Q: What does PBEsol give for BaSr2O3 [Immm] (Imm2 order)?
A: The ΔE vs. Immm order is 0.000 meV/atom.

Q: What does WC give for AgSn2Se3 [C2/c] (remark: doubtful: it includes the strain energy of another functional's geometry)?
A: The ΔE vs. Immm order is 7.865 meV/atom.

Task: estimate the r²SCAN result for Sn2GeSe3 [C2/c].
Answer: ΔE vs. Immm order -1.665 meV/atom

Task: estimate the HSE06 result for MgZnLa2In2 [Cmcm] (remark: doubtful: it includes the strain energy of another functional's geometry).
Answer: ΔE vs. Immm order 10.99 meV/atom

Q: What does SevenNet-0 (machine-learned potential) give for Eu2SnSeTe2 [Imm2]?
A: The ΔE vs. Immm order is -3.405 meV/atom.

Q: What does sX-LDA give for CaMg2CdTe3Se [Fmm2] (remark: doubtful: it includes the strain energy of another functional's geometry)?
A: The ΔE vs. Immm order is 22.10 meV/atom.

Q: What does HSE06 give for In2GaSb3 [C2/m] (C2/m-ordered) (remark: doubtful: it includes the strain energy of another functional's geometry)?
A: The ΔE vs. Immm order is -5.367 meV/atom.

Q: What does HSE06 give for AgGe2Te3 [C2/m] (C2/m-ordered) (remark: doubtful: it includes the strain energy of another functional's geometry)?
A: The ΔE vs. Immm order is -0.767 meV/atom.